Task: estimate the HSE06 result for a chlorine–tantalum defect pair (Cl_O–Ta_Zr) in monoclinic zirconium oxide (charge -1, spin 1/2, on the O site with 3 Zr at a mean 2.09 Å, about C1 symmetry, nucleus: Zr with 6 O at 2.03 to 2.26 Å and 1 Cl at 2.60 Å, 3.64 Å from the atom with the most spin) (remark: hardly checked against measurements for such a metal; this charge is never the stable one; the isotropic part lacks core polarization).
Answer: ⁹¹Zr dipolar hyperfine term T (A∥ = a_iso + 2T) -0.93 MHz